Computed values

## gaseous Fe(CO)3, name: tricarbonyliron
binary-encounter-Bethe (BEB) theory on Hartree-Fock orbitals with an ωB97M-V threshold results
remark: not checked against measurements
Maxwellian electron-impact ionization rate coefficient at T_e = 2 eV: 3e-16 m³/s
Maxwellian electron-impact ionization rate coefficient at T_e = 3 eV: 1.8e-15 m³/s

## HfSiO4 (space group I41/amd), Co on Hf's site, net spin 4 μB at charge -1 and 3 μB at charge -2
DD-r²SCAN results
remark: such values missed their lab check
emission bandwidth at 0 K for electron capture by a center of charge -1: 0.56 eV
emission bandwidth at 0 K for hole capture by a center of charge -2: 0.53 eV

## baddeleyite (zirconium(IV) oxide), nitrogen-on-oxygen substitution (NO), at the O site with 4 Zr neighbors (average distance 2.21 Å), spin moment 1 μB in the 0 charge state and 0 μB in the -1 charge state, with the 0 charge state in a metastable structure
HISS results
remark: one charge is never the lowest (negative U); such values missed their lab check
reorganisation energy λ for q = 0, starting at the q = -1 equilibrium geometry: 1.24 eV
Huang-Rhys parameter for charge state 0, from the relaxed geometry of charge state -1: 31
effective phonon frequency ħΩ for charge state 0 in the 0/-1 configuration coordinate diagram: 35 meV
reorganisation energy λ for q = -1, starting at the q = 0 equilibrium geometry: 1.38 eV
Huang-Rhys parameter for charge state -1, from the relaxed geometry of charge state 0: 30
effective phonon frequency ħΩ for charge state -1 in the 0/-1 configuration coordinate diagram: 42 meV

## monoclinic hafnium(IV) oxide, pair made of a hydrogen interstitial defect and a magnesium-on-hafnium substitution (H_i–Mg_Hf), spin magnetic moments of 1 and 0 μB in charge states -2 and -3, respectively, metastable in charge state -2
HSE06 hybrid DFT results
remark: one charge is never the lowest (negative U); the pair isn't bound at some charges; one vibration describes it poorly; the host also self-traps holes; such barriers missed their lab check, and real ones can be far lower
classical hole trapping barrier from configuration-coordinate potential energy curves, defect charge -3 before capture: 1.02 eV

## amorphous gallium-zinc oxide (5:1 Ga:Zn), O atom (bonded to 2 Ga and 1 Zn; 3.48 Å from the defect) at an O vacancy (charge 0; the missing O was bonded to 3 Ga and 1 Zn; nearest metals Ga at 1.6 Å, Ga at 1.8 Å, Ga at 2.1 Å, Zn at 2.7 Å and Ga at 3.5 Å)
HSE06 on r²SCAN geometries results
remark: such values missed their lab check; a learned potential made the glass
¹⁷O quadrupolar coupling constant C_Q: 6.39 MHz

## bixbyite diindium trioxide (space group Ia-3, #206), pair made of the oxygen self-interstitial and a gallium-on-indium substitution (O_i–Ga_In), lowest-energy configuration for each charge state
HSE06 hybrid DFT results
remark: not checked against measurements
lowest principal value of the defect elastic dipole, q = +2, Fermi energy at the valence-band maximum (expansion positive): 2.1 eV
middle eigenvalue of the elastic dipole tensor, charge state +2, E_F at the valence band maximum (positive for lattice expansion): 5.2 eV
elastic dipole tensor, max. principal value (q = +2, E_F at VBM, > 0 for expansion): 14.4 eV

## rearranged form of amorphous SiO2 with OH, then modified (added HCl: 4.1 per nm²), recoil ejection of SiCl2 from the surface, kick along the outward normal to the group SiCl2 as a whole, which has 2 Si-O bonds to the surface and whose Si lies 2.29 Å below the highest atom, 1.45 nm² cell at 0 K
r²SCAN+rVV10 on r²SCAN geometries results
remark: not checked against measurements; a learned potential made the glass
unrelaxed binding energy of SiCl2 (cost of removal as a neutral unit, all atoms fixed): 10.49 eV

## Cl occupying the oxygen site in amorphous 1:3:2 In-Ga-Zn oxide
DD-PBE0 results
remark: a learned potential made the glass; not checked against measurements
standard deviation over sites of the Fermi level, counted upwards from the conduction band minimum, at which the ion takes two electrons and parts into a neutral O vacancy and a distant ion (charge +1): 0.27 eV

## clean RuO2(110) surface, ordered monolayer of the phosphonic acid C8H19O3P (R-PO(OH)2 → RPO3H* + H*, R = octyl, H* on a surface anion), 5.1 molecules per square nanometre, with 2 in the computational cell
rev-vdW-DF2 results
remark: this kind of calculation missed its lab check; r2SCAN+rVV10's magnetism here may be an artefact; such tilts were far too large; not every molecule is bonded to the surface; protons moved, so the layer isn't quite the equation's product; without spin, though the layer may be magnetic
mean chain tilt from the substrate normal: 24.5 deg

## amorphous InGaZnO4, In atom (with a share of the trapped electrons; neighbours O at 2.16, 2.18, 2.43 and 2.59 Å; nearest metal Ga at 2.75 Å; 1.73 Å from the defect) at an O vacancy with one H 4.0 Å away (charge -1; as H on metal; the missing O was bonded to 1 In, 1 Ga and 1 Zn; the metals nearest to the vacant site are Ga at 1.4 Å, In at 1.7 Å, Zn at 2.2 Å, Zn at 3.3 Å and In at 3.5 Å)
r²SCAN ΔSCF results
remark: not checked against measurements; a learned potential made the glass; metals trap two of the electrons, and in HSE06 such forms are almost never as stable as charge +1; without the cell's charged background, about 0.2 eV higher per unit of positive charge
In 3d chemical shift in binding energy, referenced to the average of all In sites in the defect-free film: -0.12 eV

## Ru2Al3 (space group I4/mmm), Rh on Al's site, the lowest of the inequivalent sites, rich limits set by the pure elements or spontaneous vacancies, ignoring other compounds
PBEsol on r²SCAN geometries results
remark: not checked against measurements
dissolution energy of Rh from bulk Rh (Ru-rich): 0.63 eV
dissolution energy of Rh from bulk Rh (Al-rich): 1.75 eV

## reaction Al(CH3CH(CH2)CH3)(acac)* → Al(CH3CH(CH2)CH3)* + acac* on Al-terminated Ni2Al3(10-11), acac: acetylacetonate
optB88-vdW//rev-vdW-DF2 results
remark: the same calculation in rev-vdW-DF2 missed its lab check
activation barrier relative to the adsorbed reactant: 1.44 eV

## (0001) surface of AlN with three quarters of the outermost aluminum atoms bonded to OH and the remainder to H2O, band of the torsion of OH2 bonded to Al (mixed with the Al-O stretch of OH bonded to Al; one mode per cell), cell covering 1.0 square nanometres
r²SCAN+rVV10 results
remark: the slab has an unscreened polarization field; noisy force constants
fraction of the band's vibrational character from the assigned motion: 36 %

## additional He atom in a-WSi2, in one cell, at the highest saddle of the easiest endless path, with nearby atoms W 1.81, Si 2.23, W 2.38 Å away, without zero-point energy
PBEsol on rescaled r²SCAN geometries results
remark: not checked against measurements; a most stable site has a host atom moved to another place, and a lower one may have been missed; for H in metallic glasses such barriers are mostly above the measured ones; a learned potential made the glass
activation energy for diffusion: 2.18 eV

## Al diffusion along the Σ13 (510)[001] symmetric tilt grain boundary in fcc Cu
DFT (PBEsol) results
remark: the same calculation in r2SCAN missed its lab check
relative energy of substitutional Al, referenced to the most stable Al state there: 0.00 eV
relative energy of the substitutional Al–vacancy pair on Cu sites, referenced to the most stable Al state there: 0.33 eV
relative energy of the Al interstitial or interstitialcy, referenced to the most stable Al state there: 0.24 eV

## surface-hydroxylated (0001) α-Al2O3 (areal density of bridging OH = 15.3 nm⁻²), C atom (in a molecule with no bond to the surface; bonded to 2 H and 2 C; one of 2 alike) of intact adsorbed butanal, adsorbed at an areal density of 0.73/nm²
PBEsol ΔSCF on r²SCAN+rVV10 geometries results
remark: not checked against measurements
core-level C 1s binding-energy shift (relative to C bonded to 2 H and 2 C in gaseous butanal, a mean over 2 such atoms): -1.15 eV

## reaction Co(tmeda)(C2H4)Cl* → Co(tmeda)Cl* + C2H4* on Co(0001), tmeda: tetramethylethylenediamine
harmonic transition-state theory on rev-vdW-DF2 results
remark: this method missed its lab check on barriers; a pose with a barely broken bond is lower; only an estimate, as no saddle converged
300 °C reverse rate constant per site at unit coverages, log10(k/s⁻¹): 6.3

## N vacancy with added H near the interface of Si3N4 on the polar faces of Al0.25Ga0.75N, 1.2 Å into the a-Si3N4 layer from interface 1 with the (0001) metal face of Al0.25Ga0.75N
HSE06 hybrid DFT results
remark: one site in one model; not checked against measurements
H binding energy at fixed charge state q = +1 (free-atom reference, positive = bound): 2.07 eV
H binding energy at fixed charge state q = 0 (free-atom reference, positive = bound): 2.95 eV
binding energy with respect to free atomic hydrogen for a Fermi level at the Al0.25Ga0.75N conduction-band edge (positive means favourable): 2.37 eV

## Si(100)(2×1) with H–Si–Si–H dimers after taking up 3.4 × 10¹⁴ HCl/cm², recoil ejection of H from the surface, H atom 2.10 Å below the topmost atom, with 1 H-Si bond to the surface, 3.711 eV recoil along the outward surface normal, 1.18 nm² cell, 0 K, single trajectory
r²SCAN molecular dynamics results
potential energy change at 2.14 fs: 1.12 eV
potential energy change at 4.96 fs: 2.52 eV
potential energy change at 9.23 fs: 3.13 eV
potential energy change at 15.25 fs: 3.37 eV
potential energy change at 22.88 fs: 3.47 eV
potential energy change at 33.13 fs: 3.51 eV

## the reaction 3 HfF4(g) + 4 NH3(g) → Hf3N4(s) + 12 HF(g)
rev-vdW-DF2 results
remark: this method missed its lab check, putting depositions too far uphill
reaction energy (electronic): 10.54 eV
reaction Gibbs energy at 200 °C with all gaseous species at partial pressures of 1 bar: 7.65 eV
reaction Gibbs energy at 300 °C with all gaseous species at partial pressures of 1 bar: 7.13 eV
reaction Gibbs energy at 400 °C with all gaseous species at partial pressures of 1 bar: 6.59 eV

## step N2O* → N2* + O* on COD-precovered Ru(0001) (1.3 COD/nm²), 1.59 nm² cell, cod: 1,5-cyclooctadiene
r²SCAN+rVV10//rev-vdW-DF2 results
remark: the same calculation in rev-vdW-DF2 missed its lab check on clean surfaces' barriers
activation barrier relative to the adsorbed reactant: 0.16 eV
reverse activation barrier from the separately adsorbed products: 2.94 eV
transition-state energy referenced to the vapour-phase reactant: -1.48 eV

## ZnS in the cubic F-43m structure with 6.25% of the S atoms replaced by Br (1.6×10²¹ cm⁻³), non-SOC calculation, ordered array of neutral impurities, host at its undoped r2SCAN lattice constants
r2SCAN meta-GGA results
remark: not checked against measurements
rigid-band Fermi level above the CBM of the pristine host at the same electron density: 1.178 eV
Fermi-level density of states N(E_F) for the same number of electrons in rigid host bands: 8.2e+21 per eV per cm³

## bilayer of HfSSe (Se-Hf-S from the bottom) on HfS2 in AbC AcB stacking, stacking listed bottom to top, anions in uppercase, layers strained to a common in-plane lattice constant
optB86b-vdW results
remark: not checked against measurements
potential step ΔV (upper minus lower vacuum): 52.3 mV
interlayer shear mode frequency in the rigid-layer approximation: 13.3 cm^-1
interlayer breathing mode frequency in the rigid-layer approximation: 30.2 cm^-1

## the reaction acac* + O* → CH3C(O)CHC(CH2)O* + OH* on Ir(100), acac: acetylacetonate
optB88-vdW//rev-vdW-DF2 results
remark: the same calculation in rev-vdW-DF2 missed its lab check
activation barrier with respect to the separately adsorbed reactants: 0.86 eV

## Al(CH3)Cl(ads) → AlCl(ads) + CH3(ads) on NiAl(100) with Al termination
harmonic transition-state theory on r²SCAN+rVV10//rev-vdW-DF2 results
remark: the same calculation in rev-vdW-DF2 missed its lab check on barriers
log10 of the forward rate constant in s⁻¹ at 200 °C: 7.6
log10 of the forward rate constant in s⁻¹ at 300 °C: 8.5
log10 of the forward rate constant in s⁻¹ at 400 °C: 9.0
300 °C reverse rate constant per site at unit coverages, log10(k/s⁻¹): 3.7

## H interstitial defect in the vicinity of the orthorhombic Hf0.5Zr0.5O2(100)/a-Al2O3 interface, 6.4 Å into orthorhombic Hf0.5Zr0.5O2 from interface 1, bonded to 1 O in charge state +1 and to 1 Hf + 2 Zr in charge state -1
r2SCAN meta-GGA results
remark: one site in one model; the H stays a proton, with its electrons on the stack's own atoms; the same calculation in HSE06 missed its lab check
U_eff (q = 0): -2.44 eV

## amorphous indium-zinc oxide (5:1 In:Zn), O atom (bonded to 3 In at 2.11 to 2.14 Å), non-defective cell, melt-quench realization 6
LAK on r²SCAN geometries results
remark: such values missed their lab check; a learned potential made the glass
¹⁷O quadrupolar coupling constant C_Q: 4.32 MHz

## amorphous Ga2O3, Ga atom (bonded to 6 O; to 5 O without the defect; 3.22 Å from the defect) at interstitial H (charge -1; as H on metal; nearest metals Ga at 1.5 Å, Ga at 2.5 Å, Ga at 2.8 Å, Ga at 3.2 Å and Ga at 3.4 Å)
r2SCAN meta-GGA results
remark: not checked against measurements; a learned potential made the glass; usually not the lowest form at this charge; without the cell's charged background, about 0.2 eV higher per unit of positive charge; with the core hole its sign may differ
initial-state Ga 1s binding energy relative to the average for gallium in the defect-free film: -0.64 eV
initial-state contribution to the Ga 1s binding energy shift, referenced to the same atom with no defect present: -0.49 eV

## CdTe (F-43m) with In on 3.12% of the Cd sites (4.5×10²⁰ cm⁻³), periodic array of neutral dopants, at the undoped r2SCAN+rVV10 lattice, no spin-orbit coupling
TASK on r²SCAN geometries results
remark: not checked against measurements; its carriers are neither clearly free nor bound
calculated band centre of the majority-spin In s impurity band in the band gap above the VBM: 1.82 eV
calculated onset of the majority-spin In s-derived gap state above the VBM: 1.74 eV
calculated top of the majority-spin In s level in the gap above the valence band edge: 1.87 eV
occupation of the majority-spin In s level in the band gap: 99 %
In site projection of the spin-majority In s-derived gap state: 27 %

## aqueous equilibrium [VO(H2O)5]²⁺ + C2H4O7P2⁴⁻ ⇌ [VO(C2H5O7P2)(OH)(H2O)2]²⁻ + 2 H2O, ligand, in any protonation state: 1-hydroxyethane-1,1-diphosphonate
ωB97M-V/C-PCM//B3LYP-D4 with no outer waters results
remark: the same calculation in ωB97M-V/SMD missed its lab check
log₁₀ K_bind (25 °C): 64.3

## slab model of the orthorhombic Pca21 ZrO2 (001) surface (free-standing, 6 cation layers), polar c axis, 1×2 cell, 2 OH⁻ on the P+ face and 2 H⁺ on the P− face, 2 Nd_Zr + 1 V_O per 53 Å² cell, Nd in the outermost cation layer of the P− face
r²SCAN on r²SCAN+rVV10 geometries results
remark: not checked against measurements; sensitive to the arrangement of H
change in vacuum-level offset upon doping (positive-polarization face minus negative-polarization face): -0.17 eV

## aluminum monophosphide (space group F-43m, #216), under uniaxial tension along [111], all other stress components relaxed
r2SCAN meta-GGA results
true tensile stress at 1% strain: 1.62 GPa
true tensile stress at 2.5% strain: 4.00 GPa
true tensile stress at 5% strain: 7.79 GPa
true tensile stress at 7.5% strain: 11.3 GPa
true tensile stress at 10% strain: 14.2 GPa
true tensile stress at 12.5% strain: 16.5 GPa